Computed values

Q: What does derived from diffusion Monte Carlo on cohesion (with LDA's fixed nodes) and from the RPA on formation and cohesion (on r2SCAN's orbitals) give for BaIBr (space group Pnma)?
A: The RPA underestimation of the cohesive energy is 0.30 eV atom⁻¹.

Q: What does derived from diffusion Monte Carlo on cohesion (with LDA's fixed nodes) and from the RPA on formation and cohesion (on r2SCAN's orbitals) give for strontium thiocyanate (space group C2/c, monoclinic)?
A: The RPA underestimation of the cohesive energy is 0.24 eV atom⁻¹.

Task: estimate the derived from diffusion Monte Carlo on cohesion (with LDA's fixed nodes) and from the RPA on formation and cohesion (on r2SCAN's orbitals) result for Na₃BeH₅ (space group I4/mcm, tetragonal).
Answer: RPA underestimation of the cohesive energy 0.06 eV atom⁻¹

Q: What does derived from diffusion Monte Carlo on cohesion (with LDA's fixed nodes) and from the RPA on formation and cohesion (on r2SCAN's orbitals) give for wurtzite aluminum nitride (space group P6₃mc, hexagonal)?
A: The RPA underestimation of the cohesive energy is 0.20 eV atom⁻¹.

Q: What does derived from diffusion Monte Carlo on cohesion (with LDA's fixed nodes) and from the RPA on formation and cohesion (on r2SCAN's orbitals) give for SbAsTe3 (space group C2/m)?
A: The RPA underestimation of the cohesive energy is 0.10 eV atom⁻¹.

Q: What does derived from diffusion Monte Carlo on cohesion (with LDA's fixed nodes) and from the RPA on formation and cohesion (on r2SCAN's orbitals) give for silicon nitride imide (space group Cmc2₁, orthorhombic)?
A: The RPA underestimation of the cohesive energy is 0.22 eV atom⁻¹.

Task: estimate the derived from diffusion Monte Carlo on cohesion (with LDA's fixed nodes) and from the RPA on formation and cohesion (on r2SCAN's orbitals) result for byströmite (magnesium antimonate).
Answer: RPA underestimation of the cohesive energy 0.31 eV atom⁻¹

Task: estimate the derived from diffusion Monte Carlo on cohesion (with LDA's fixed nodes) and from the RPA on formation and cohesion (on r2SCAN's orbitals) result for SrCaP₂ (space group P6̄2m, hexagonal).
Answer: RPA underestimation of the cohesive energy 0.06 eV atom⁻¹

Q: What does derived from diffusion Monte Carlo on cohesion (with LDA's fixed nodes) and from the RPA on formation and cohesion (on r2SCAN's orbitals) give for NaBaPS₄ (space group P2₁/m, monoclinic)?
A: The RPA underestimation of the cohesive energy is 0.11 eV atom⁻¹.